Calculated properties

compound & space group & system & functional & remark & result \\
\hline
InAl$_2$As$_3$ & Cc & Ga on the In site (GaIn), 1-in-8 replacement & hybrid DFT (HSE06) & - & calculated widest DOS gap near the Fermi level E$_F$ 2.003 eV; calculated energy separation between the highest filled and lowest empty states 2.003 eV \\
perovskite YCrO$_3$ (001) & - & film 7.8 angstroms in thickness & DFT (PBEsol) & not the ground state & maximum spin magnetic moment on a single atom 2.234 μ_B \\
InGa5NP4As & R3 & - & DFT (r2SCAN) & - & calculated VBM–CBM gap 0.58 eV \\
K$_2$VCl$_3$F (010) & Immm & film 4.9 angstroms in thickness & HSE12s & not the ground state & ionisation energy 5.16 eV \\
Ca2CrTaO6 & C2/m & Ni substituting for Cr, 1 in 4 & N12 & not the ground state & total spin moment m$_s$ of the cell 9.999 μ_B; maximum spin magnetic moment on a single atom 2.502 μ_B \\
SrPd4Si4 & I4/m & (101) surface, 8.0 Å film & r2SCAN+rVV10 & doubtful: it includes the strain energy of another functional's geometry & surface energy per unit area 1.46 J m-2 \\
MnGaSi (001) & I4/mmm & film 9.2 angstroms in thickness & DFT (PBEsol) & - & density of states within about 0.2 eV of the Fermi energy 0.529 states/eV per atom \\
HfZrGe$_2$ & Pmc2$_1$ & Ga on the Ge site (GaGe) (next to 2 Ge, 4 Hf and 3 Zr), 1-in-16 replacement & PET-OMat-S (machine-learned potential) & - & energy of substitution 0.04 eV \\
Y$_8$FeGa$_2$ (110) & C2/m & film 9.5 angstroms in thickness & HSEsol & - & density of states within about 0.2 eV of the Fermi energy 0.860 states/eV per atom \\
RuRh$_4$Al$_5$ (110) & P4/mmm & film 4.2 angstroms in thickness & r2SCAN+SOC & doubtful: it includes the strain energy of another functional's geometry & surface energy per unit area 2.33 J m-2 \\
B$_6$P$_5$Sb & Cm & neutral Cu interstitial (Cu$_\text{i}$), 48-atom simulation cell, with respect to the elemental phases & DFT (r2SCAN) & - & formation energy 4.16 eV \\
In2AgAuAs4 & P-1 & - & DFT (PBEsol) & - & cell volume per atom 21.6 Å³/atom \\